Formula; Symmetry; System; Theory; BEEF-vdW energy relative to the mixture of competing phases [meV per atom]
SrAl4O7; C2/c; compare: mixture; BEEF-vdW against the same mixture relaxed again; -15
BaGe6N8; Imm2; compare: mixture; BEEF-vdW against the same mixture relaxed again; -38